First-principles data

When Mg2Hg2S3Se (space group R3m) (-3% biaxial strain in the (11-20) plane, other dimensions held) is calculated with DFT (r2SCAN), the calculated band gap is 0.70 eV. When RbKAlF5 (space group Pmmm, No. 47) (+1.5% shear strain between [010] and [100]) is calculated with DD-RSH-CAM+SOC, the calculated band gap is 13.47 eV.